Mg$_{2}$N$_{4}$SiSn (Pm), (2,2) superlattice | HSE | average bond length from Sn to its 4 closest atoms 2.036 Å | average bond length from Si to its 4 closest atoms 1.808 Å
Ag$_{2}$In (Cmcm) | r²SCAN | E$_{f}$ -0.05 eV/atom
BaCu$_{2}$In$_{2}$Mg$_{4}$Sr (P4mm), (2,2) superlattice | MACE-MPA-0 (machine-learned potential) | volume 26.5 Å^3/atom
CNbZr (P$\bar{3}$m1), (4,4) superlattice | r²SCAN | ρ 6.954 g/cc | average nearest-neighbor distance 2.242 Å | cell length a 3.218 Å | c 20.89 Å | average bond length from Nb to its 3 closest atoms 2.210 Å | average bond length from Zr to its 3 closest atoms 2.290 Å